Calculated properties

Formula; Case; Theory; Result
gaseous CHF=CH⁻; singlet, anion of: 2-fluorovinyl radical; ωB97X-D3(BJ); "lowest net Hirshfeld charge on any CH fragment -0.56 e; highest net charge on an individual CH group from Hirshfeld population analysis -0.18 e; q_Hirshfeld(F) -0.26 e"
gaseous norbornadiene; name: bicyclo[2.2.1]hepta-2,5-diene; ωB97X-D3(BJ); "lowest net Hirshfeld charge on any CH fragment -0.01 e; highest net charge on an individual CH group from Hirshfeld population analysis 0.01 e; net charge on the CH2 group from Hirshfeld population analysis 0.02 e"